Calculated properties

Crystal, Space group, Method, Result
TaCu4Zn5, P4/mmm, r²SCAN, main component Vzz of the EFG tensor at Ta 19.0 ×10²¹ V/m²; asymmetry parameter η of the Ta EFG tensor 0.00; Ta NQCC (absolute value) 1460 MHz; Ta NQR frequency ν_NQR (highest line) 313 MHz
La2YB10O19, C2, r²SCAN, main component Vzz of the EFG tensor at La -7.31 ×10²¹ V/m²; asymmetry parameter η of the La EFG tensor 0.57; La NQCC (absolute value) 36.4 MHz; La NQR frequency ν_NQR (highest line) 7.54 MHz; main component Vzz of the EFG tensor at Y -6.15 ×10²¹ V/m²; asymmetry parameter η of the Y EFG tensor 0.51
FrLa(SeO₄)₂, P3̄, r²SCAN, main component Vzz of the EFG tensor at Fr 12.5 ×10²¹ V/m²; asymmetry parameter η of the Fr EFG tensor 0.00; main component Vzz of the EFG tensor at La -6.55 ×10²¹ V/m²; asymmetry parameter η of the La EFG tensor 0.00; La NQCC (absolute value) 32.6 MHz; La NQR frequency ν_NQR (highest line) 6.99 MHz
ordered Zr₀.₅Ti₀.₅S₂, P3̄m1, r2SCAN+rVV10, main component Vzz of the EFG tensor at Zr -2.32 ×10²¹ V/m²; asymmetry parameter η of the Zr EFG tensor 0.00; Zr NQCC (absolute value) 9.85 MHz; Zr NQR frequency ν_NQR (highest line) 2.96 MHz; main component Vzz of the EFG tensor at Ti -0.66 ×10²¹ V/m²; asymmetry parameter η of the Ti EFG tensor 0.00
MgZrIr₂, P4/mmm, r²SCAN, main component Vzz of the EFG tensor at Mg -0.05 ×10²¹ V/m²; asymmetry parameter η of the Mg EFG tensor 0.00; Mg NQCC (absolute value) 0.262 MHz; Mg NQR frequency ν_NQR (highest line) 0.079 MHz; main component Vzz of the EFG tensor at Zr 2.23 ×10²¹ V/m²; asymmetry parameter η of the Zr EFG tensor 0.00
Dy₂ZrS₅, Pnma, r²SCAN, main component Vzz of the EFG tensor at Zr 4.34 ×10²¹ V/m²; asymmetry parameter η of the Zr EFG tensor 0.97; Zr NQCC (absolute value) 18.5 MHz; Zr NQR frequency ν_NQR (highest line) 4.91 MHz
ZrPdPt₄, C2/m, r²SCAN, main component Vzz of the EFG tensor at Zr 4.27 ×10²¹ V/m²; asymmetry parameter η of the Zr EFG tensor 0.51; Zr NQCC (absolute value) 18.2 MHz; Zr NQR frequency ν_NQR (highest line) 5.21 MHz; main component Vzz of the EFG tensor at Pd 8.56 ×10²¹ V/m²; asymmetry parameter η of the Pd EFG tensor 0.16
C₄H₈CdF₄MoN₂O₄, P3₂21, r2SCAN+rVV10, main component Vzz of the EFG tensor at Cd 7.93 ×10²¹ V/m²; asymmetry parameter η of the Cd EFG tensor 0.62; main component Vzz of the EFG tensor at Mo -9.65 ×10²¹ V/m²; asymmetry parameter η of the Mo EFG tensor 0.98; Mo NQCC (absolute value) 5.13 MHz; Mo NQR frequency ν_NQR (highest line) 1.36 MHz
Na₂CuMgF₆, P2₁/c, r2SCAN+U, main component Vzz of the EFG tensor at Na -0.60 ×10²¹ V/m²; asymmetry parameter η of the Na EFG tensor 0.42; Na NQCC (absolute value) 1.51 MHz; Na NQR frequency ν_NQR (highest line) 0.778 MHz; main component Vzz of the EFG tensor at Cu 30.3 ×10²¹ V/m²; asymmetry parameter η of the Cu EFG tensor 0.03
Ca2MgSn3Te6, C2/m, r2SCAN+rVV10, main component Vzz of the EFG tensor at Ca 0.30 ×10²¹ V/m²; asymmetry parameter η of the Ca EFG tensor 0.42; Ca NQCC (absolute value) 0.293 MHz; Ca NQR frequency ν_NQR (highest line) 0.062 MHz; main component Vzz of the EFG tensor at Mg -0.58 ×10²¹ V/m²; asymmetry parameter η of the Mg EFG tensor 0.16
Na2Cu(NO3)4, P21/c, r2SCAN+U, main component Vzz of the EFG tensor at Na 0.57 ×10²¹ V/m²; asymmetry parameter η of the Na EFG tensor 0.40; Na NQCC (absolute value) 1.43 MHz; Na NQR frequency ν_NQR (highest line) 0.734 MHz; main component Vzz of the EFG tensor at Cu -10.3 ×10²¹ V/m²; asymmetry parameter η of the Cu EFG tensor 0.08
ScZr₂Al₂, P4/mbm, r²SCAN, main component Vzz of the EFG tensor at Sc 1.89 ×10²¹ V/m²; asymmetry parameter η of the Sc EFG tensor 0.00; Sc NQCC (absolute value) 10.1 MHz; Sc NQR frequency ν_NQR (highest line) 2.16 MHz; main component Vzz of the EFG tensor at Zr -9.77 ×10²¹ V/m²; asymmetry parameter η of the Zr EFG tensor 0.66